Simulation summary

## activated complex through which WH(O)₂Cl and AlH₃ exchange ligands in the gas phase to form WH₂(O)₂ and AlH₂Cl, singlet path, step 2 of 2
ωB97X-D3(BJ) results
Al-Cl distance (bond that the reaction forms): 4.36 Å
Al-Cl Mayer bond order (bond that the reaction forms): 0.00

## reactant complex (RC) for the ligand-exchange reaction NiHCl + AlH₃ → NiH₂ + AlH₂Cl in the gas phase, triplet
ωB97X-D3(BJ) results
Al-Cl distance (bond that the reaction forms): 4.58 Å
Al-Cl Mayer bond order (bond that the reaction forms): 0.03

## gas-phase adduct of AlCl₃ with PH₃ preceding protonolysis to Al(PH₂)Cl₂ and HCl, singlet
ωB97X-D3(BJ) results
Al-Cl distance (bond that the reaction breaks): 2.10 Å
Al-Cl Mayer bond order (bond that the reaction breaks): 1.16
H-P distance (bond that the reaction breaks): 1.41 Å
H-P Mayer bond order (bond that the reaction breaks): 0.95
Al-P distance (bond that the reaction forms): 2.45 Å
Al-P Mayer bond order (bond that the reaction forms): 0.59

## the reactant complex of the gas-phase ligand exchange WCl5 + Al(C2H5)3 → W(C2H5)Cl4 + Al(C2H5)2Cl, doublet
ωB97X-D3(BJ) results
Al-Cl distance (bond that the reaction forms): 2.48 Å
Al-Cl Mayer bond order (bond that the reaction forms): 0.34